First-principles data

TiF4 adsorbed on bare Ru(0001), coverage 0.99 per nm², intact by r2SCAN+rVV10 → shortest Ti_ads–Ru_surf bond distance 2.47 Å, shortest F_ads–Ru_surf bond distance 2.13 Å, largest Δd(Ti-F) on adsorption 0.187 Å